DFT results

* a-Si3N4 surface model with 4.3 NH2 sites and 4.3 NH sites per nm², etch step (*N)2(*NH)SiF + HF(g) → (*N)2SiF2 + *NH2 (HF breaking the Si-N back bond (to *NH)), at the Si that starts bonded to F at 1.61, N at 1.70, N at 1.78 and N at 1.82 Å, whose 1.70 Å bond breaks, 1.16 nm² cell: rev-vdW-DF2//r²SCAN+rVV10 (remark: not checked against measurements; one patch of a glass that a learned potential made; one site of one small amorphous model; other bonds change too; the surface is metastable, as it has a lower form) reaction energy at the most favourable site found (product relative to separated reactants) 1.09 eV
* anatase (titania), B substituting for O (B(O)): DD-RSH-CAM (remark: this charge state isn't settled) distance between B and its nearest neighbor O in the +5 charge state 1.36 Å, off-center displacement of B (charge state +5) 2.31 Å, distance between B and its nearest neighbor O in the +4 charge state 1.36 Å, off-center displacement of B (charge state +4) 2.31 Å